DFT results

r²SCAN ΔSCF on HSE06 geometries predicts that an Al atom (bonded to 1 H at 1.77 Å and 4 O at 1.81 to 1.87 Å; bonded to the added H; 5.3 Å into the amorphous Al2O3 from the other interface) at interstitial H (charge -1; 4.7 Å into the amorphous Al2O3 from the interface) in a stack of amorphous HfO2 on an amorphous Al2O3 substrate (remark: atoms' shifts narrowly missed their lab check; one small model of the interface; the frozen core made Al's shifts 12% off in test molecules) has an Al 2p core-level shift relative to the same atom in the defect-free structure of -0.31 eV.